LDA predicts that Ag2 Y1 (space group #227) has a theoretical band gap of 0.00 eV.
PBEsol predicts that Mo1 O2 Zr1 (space group #174) has a theoretical band gap of 0.00 eV.
HSE06 gives Cu1 Li1 S2 (space group #58) (ε$_{biax}$ = -3% in the (010) plane) a theoretical band gap of 0.94 eV.
r2SCAN predicts that Co9 Ta1 Ti1 W1 (space group #156) (+1.2% uniaxial strain parallel to [0001]) has a theoretical band gap of 0.00 eV.
PBE+D3 gives Au2 Br5 Cs2 F1 (space group #42) a theoretical band gap of 0.55 eV.
LDA predicts that Mg2 Pt3 Zn1 (space group #166) has a theoretical band gap of 0.00 eV.
HSE06@PBE predicts that Al2 B1 Ga1 N4 (space group #156) has a theoretical band gap of 4.84 eV.
PBE0 gives C1 O4 Si1 (space group #65) a theoretical band gap of 4.10 eV.
PBEsol gives Al5 Pt1 W2 (space group #123) a theoretical band gap of 0.00 eV.
PBE gives Co1 Ni1 Si6 Ti1 (space group #107) a theoretical band gap of 0.00 eV.
LDA predicts that TaCrMo2N4 (space group P-6m2) (-2.25% uniaxial strain along [11-20]) has a theoretical band gap of 0.00 eV.
In experiments on TiO2 (P42/mnm), the band gap is 3.0 eV (rutile). HSE06 gives rutile titania a theoretical band gap of 3.38 eV.